Calculated properties

1. α-cristobalite SiO2(101) at 4.9 Si-CH3 groups/nm², etch step (*O)3Si(CH3) + HF(g) + HF(g) → (*O)2SiF(CH3) + *OH + HF(g) (HF breaking the Si-O back bond, with a second HF as the proton's relay), 1.63 nm² supercell: HSE06-D3(BJ)//r2SCAN+rVV10 with a ωB97M-V cluster correction (remark: not checked against measurements; a better way to the gas may need less) E_des of the gaseous product 0.18 eV